Calculated properties

Crystal & Space group & Functional & Result \\
\hline
InSbTeSSe & Pm & rVV10 & ω$_{max}$(Γ) of the simulation cell 281.3 cm⁻¹ \\
PbZnTe$_{2}$ & No. 8 & rVV10 & ω$_{max}$(Γ) of the simulation cell 192.1 cm⁻¹ \\
Mg$_{2}$CdHgSe$_{4}$ & No. 82 & BEEF-vdW & ω$_{max}$(Γ) of the simulation cell 267.1 cm⁻¹; mixing enthalpy with respect to I-42d MgHgSe$_{2}$ and I-42d MgCdSe$_{2}$ 0.206 meV per atom \\
LaAu$_{2}$ZnCd & No. 22 & MACE-MPA-0 (machine-learned potential) & ω$_{max}$(Γ) of the simulation cell 152.4 cm⁻¹; mixing enthalpy with respect to I4/mmm LaAu$_{2}$Zn$_{2}$ and I4/mmm LaAu$_{2}$Cd$_{2}$ 19.49 meV per atom \\